DFT results

We ran GFN1-xTB (tight binding) on GeSiC (P3m1) (remark: without LO-TO splitting) and found that its highest phonon wavenumber at q = 0 (without LO–TO splitting) is 662 1/cm.